First-principles data

[PBEsol] BaCa3Pd2O6 [C2] (remark: doubtful: the cell and its end members may not have kept one structure): energy relative to the composition-weighted average of Ba2PdO3 and Ca2PdO3 in their Immm forms = 35.06 meV/atom